Simulation summary

Crystal	Space group	Case	Functional	Result
Y₂AuMg	Fm3̄m	ε_biax = +2% in the (111) plane, all other strains zero	r2SCAN	mean nearest-neighbour (NN) spacing 3.170 Å; distance from gold to the closest atom in its first coordination shell 3.163 Å; longest center-to-vertex distance in the Au coordination polyhedron 3.239 Å
GeSe₂	Fdd2	strained +3.6% in shear between [100] and [010]	PBEsol	harmonic mean of the directional hole effective masses 3.627 m₀; strain energy 1.409 meV per atom; stress in shear 0.429 GPa